Computed values

r²SCAN+rVV10 gives a (2 1 0) slab of LiIn4GeBi3 in P-43m, no. 215 a surface energy γ of 0.6 J/m^2.
r2SCAN gives the (01-12) surface of Mn3ReO8 in P-3m1 a surface energy γ of 0.9 J/m^2.
r2SCAN predicts that a (2 1 0) slab of RaZrF6 in Fm-3m, no. 225 has a surface energy γ of 0.3 J/m^2.
r2SCAN gives a (1 1 3) slab of ordered BeTe0.75Se0.25 in P-4m2, no. 115 a surface energy γ of 0.6 J/m^2.
r²SCAN+rVV10 gives a (0001) slab of ordered GaSe0.75S0.25 in P3m1, no. 156 a surface energy γ of 0.1 J/m^2.
r²SCAN+rVV10 gives a (1 1 0) slab of KTaMoO6 in P4bm, no. 100 a surface energy γ of 1.0 J/m^2.
r2SCAN gives a (0 0 1) slab of Sc3ZrO in Cm, no. 8 a surface energy γ of 1.5 J/m^2.
PBEsol gives a (0 3 1) slab of CoSi2P3 in Imm2, no. 44 (spin-restricted) a surface energy γ of 0.8 J/m^2.
r2SCAN gives a (0 2 -1) slab of Ti6VO12 in P1, no. 1 a surface energy γ of 0.9 J/m^2.
r²SCAN+rVV10 gives a (01-11) slab of ScZnPS in P3m1, no. 156 (remark: may be polar) a surface energy γ of 0.8 J/m^2.
r2SCAN predicts that the (001) surface of Li15Mn4O(PO4)3P4 in P-42m has a surface energy γ of 3.5 J/m^2.
r2SCAN predicts that a (0 1 0) slab of K3NaAg4(NO3)4F4 in Pm, no. 6 has a surface energy γ of 0.2 J/m^2.